| Crystal | Case | Theory | Remark | Energy relative to the polar form [meV per 5-atom cell] |
|---|---|---|---|---|
| an α-In2Se3-type monolayer of In2Se3 | at -1% biaxial strain, in a form with sixfold metals and the middle anion moved along a lattice vector, on the polar form's lattice | DFT (r2SCAN) | not checked against measurements | 31.05 |